First-principles data

compound, space group, system, functional, result
Rb2SnAs2, Ibam, -, HSEsol, net magnetic moment μ 0.0 μB per atom
trigonal Li2Ge(CN2)2, No. 164, -, HSE, calculated E_gap 2.7 eV
cubic Tl2BrCl, No. 225, -, r²SCAN, atomic volume 30 Å^3/atom
hexagonal calcium terbium silicide Ca2Tb3Si3, No. 193, spin polarization neglected, r²SCAN, D_calc 5.21 g/cm3; D(E_F) 0.563 per eV per atom